crystal  symmetry  system  method  result
Cr2MoCo5  Cmmm  -  HSE06 hybrid DFT  calculated VBM–CBM gap 0.00 eV
InAl2As3  Cc  -  HSE06 hybrid DFT  E_f -0.53 eV/atom
A15 Mo3Pt  Pm-3n  -  HSE12s  density of states N(E) averaged over approximately EF ± 0.4 eV 0.838 states/eV per atom
double perovskite Sr2YSbO6  -  chlorine dopant on an oxygen site (Cl_O) (site 3 of 3), site fraction 1/24  HISS  calculated widest band gap in the vicinity of the Fermi level 4.008 eV; calculated energy gap between occupied and unoccupied states 1.361 eV; cell spin magnetic moment 1 μB; highest spin moment of any atom 0.179 μB